Calculated properties

HISS gives Si at the Hf position (Si(Hf)) in monoclinic hafnium(IV) oxide (N↑ − N↓ equivalent to 1 μB at q = -1 and 0 μB at q = -2) (remark: such values missed their lab check) an optical ionization energy (vertical) for electron detrapping from charge -2 of 2.13 eV.